Computed values

We ran r2SCAN+rVV10 with HSE06 band edges on a substitutional Ce impurity at the Al site in Al2SiTe (I-42d) and found that its (+2/+1) charge transition level above the VBM is 0.22 eV, its (+2/+1) charge transition level below the CBM is 1.36 eV, its (+1/0) charge transition level above the VBM is 0.56 eV and its (+1/0) charge transition level below the CBM is 1.02 eV.

We ran r2SCAN with HSE06 band edges on a substitutional F impurity at the O site in barium orthogermanate (Ba2GeO4) (P21/c) (reduced coordinates (0.3, 0.51, 0.07), position 4e) and found that its (+1/-1) charge transition level above the VBM is 3.82 eV and its (+1/-1) charge transition level below the CBM is 2.01 eV.

We ran r2SCAN meta-GGA on As on Ge's site in rutile GeO2 (P42/mnm) and found that its (+1/-1) charge transition level above the VBM is 2.68 eV.

When a substitutional C impurity at the As site in K3AlAs2 (P-1) (lattice site 2i, frac. coords [0.37, 0.28, 0.65]) is calculated with r2SCAN+rVV10 with HSE06 band edges (remark: further charges may be stable), the (+2/0) charge transition level above the VBM is 0.47 eV and the (+2/0) charge transition level below the CBM is 0.69 eV.